Formula & Symmetry & Case & Theory & Remark & Result \\
\hline
La$_2$Ti$_2$O$_7$ (lanthanum dititanate) & - & (110) slab, film thickness ~12 Å, plane indexed on the ordered lattice, S replacing the outermost O atoms & GGA-PBEsol & - & VBM depth below vacuum 6.42 eV \\
Zn3Al2Se6 & R3 & - & MACE-MPA-0 (machine-learned potential) & - & formation energy -0.78 eV per atom \\
calcium titanate-type magnesium aluminum oxide & - & $\mathrm{Re_{Mg}}$, 1 in every 6 substituted & SCAN+rVV10 & doubtful: it includes the strain energy of another functional's geometry & substitution energy E$_{sub}$ 9.75 eV \\
Mg$_4$Pt$_2$GaGe & P$\bar{6}$m2, No. 187 & - & HSE & doubtful: it includes the strain energy of another functional's geometry & formation energy -0.72 eV per atom \\
V4Au2CN & P-3m1 & (10-10) surface, 10.1 Å film & HSE & - & work function φ 3.56 eV \\
Hf$_2$Ru$_6$C & Fm$\bar{3}$m, No. 225 & $\mathrm{Va_{Ru}}^{0}$, 36-atom cell, μ$_i$ = μ$_i$(pure element) & r²SCAN & - & defect formation energy 1.97 eV \\
Cs$_4$FeO$_3$ & P$\bar{1}$, No. 2 & $\mathrm{Ga_{Fe}}$, 1 in every 4 substituted & GGA-PBEsol & - & substitution energy E$_{sub}$ -0.52 eV \\
Ga3AlN2As2 & Cm & (010) surface, 3.5 Å film & HISS+SOC & - & computed electronic band gap 3.41 eV \\
YPdAuAg & I$\bar{4}$m2, No. 119 & - & GGA-PBEsol & - & density of states within about 0.4 eV of the Fermi energy 0.390 states/eV per atom \\
CdS (cadmium(II) sulfide) & R3m, No. 160 & $\mathrm{Va_{S}}^{0}$ (site 3 of 4), cadmium-rich, 32 atoms/cell & LDA & - & defect formation energy 1.70 eV \\
AgInSe$_2$ (silver indium diselenide) & R$\bar{3}$m, No. 166 & $\mathrm{Sc_{Ag}}$, 1 in every 7 substituted & GGA-PBEsol & - & density of states within about 0.4 eV of the Fermi energy 0.170 states/eV per atom \\
Cu$_2$Al & P$\bar{3}$m1, No. 164 & - & r²SCAN & - & density of states within about 0.2 eV of the Fermi energy 0.214 states/eV per atom \\
Ga2Al3N3P2 & R3m & S substituting for P (next to 1 Al and 3 Ga), 1 in 8 & GGA-PBEsol & - & substitution energy E$_{sub}$ -0.68 eV \\
LuCuC & P4$_2$/mmc, No. 131 & - & GGA-PBEsol & - & volume 14.5 Å³/atom \\
Ba$_2$CaMg$_3$ & P4/mmm, No. 123 & - & MACE-MPA-0 (machine-learned potential) & - & bulk modulus 18 GPa \\
RbAu3Si & R3m & (11-20) surface, 10.2 Å film & TASK & - & computed electronic band gap 0.16 eV \\